DFT results

| crystal | case | functional | remark | smallest-magnitude principal value of the ²⁹Si hyperfine tensor [MHz] | ²⁹Si A-tensor principal component of second-largest magnitude [MHz] | largest-magnitude principal value of the ²⁹Si hyperfine tensor [MHz] |
|---|---|---|---|---|---|---|
| diamond cubic silicon | Zn_Si-In_Si pair, charge 0, spin 1/2, about Cs symmetry, nucleus: Si with 3 Si at 2.32 to 2.36 Å and 1 In at 2.54 Å, 4.56 Å from the atom with the most spin, mean of 2 alike | hybrid DFT (HSE06) | the cell is far too small for this state; the isotropic part lacks core polarization | -1.13 | -1.19 | -19.7 |
| 4H-silicon carbide | V_Si-Mg_Si pair, 4H polytype, charge +1, spin 3/2, on the quasi-cubic site of Si and the quasi-cubic site of Si, about C1 symmetry, nucleus: Si with 4 C at 1.83 to 1.90 Å, 1.83 Å from the atom with the most spin | hybrid DFT (HSE06) | a state with opposed spins is lower; the ground state is unsure; the isotropic part lacks core polarization | 10.7 | 11.0 | 11.6 |